{"compound": "bare Cu(100) substrate", "system": "ordered monolayer of the amine C8H19N (R-NH2 → RNH2*, R = octyl), 3.94 molecules per nm², 1 per cell", "method": "optB88-vdW on rev-vdW-DF2 geometries", "remark": "not checked against measurements; noisy by about 0.05 eV", "bare-substrate work function [eV]": 4.82}
{"compound": "MoSe2/WSe2/MoSe2 trilayer with AbA BcB CbC stacking (bottom to top)", "system": "sites lettered from the bottom, anions in capitals, strained to a common lattice", "method": "r2SCAN+rVV10", "remark": "not checked against measurements", "unit-cell parameter [Å]": 3.303, "equibiaxial strain in the MoSe2 layer [%]": 0.01, "equibiaxial strain in the WSe2 layer [%]": -0.02, "interlayer binding energy per interface [meV Å⁻²]": 21.78, "potential step (top vacuum minus bottom vacuum) [mV]": -47.9, "2D sheet polarization normal to the plane (positive toward the top) [pC/m]": -0.424}
{"compound": "ZnInGaO4", "space_group": "R3m", "system": "Pt on In's site", "method": "r2SCAN meta-GGA", "minimum Pt–O interatomic distance in charge state +1 [Å]": 2.05, "Pt dopant offset from the lattice site at q = +1 [Å]": 0.01, "minimum Pt–O interatomic distance in charge state 0 [Å]": 2.07, "Pt dopant offset from the lattice site at q = 0 [Å]": 0.01}
{"compound": "Ru(0001)-(2×2) with 0.25 ML of O in hcp sites", "system": "Cl atom (in ClHSi; bonded to Si, and to Ru of the surface) of reacted SiH2Cl2 (split into ClHSi (on O and Ru), H (on Ru) and Cl (on Ru)), coverage 0.99 per nm²", "method": "RPBE ΔSCF on r2SCAN+rVV10 geometries", "remark": "not checked against measurements; other products may be lower", "ΔBE(Cl 2p3/2) vs. Cl bonded to Si in SiH2Cl2(g) (adsorbate-free surface work function Φ added) [eV]": -2.49}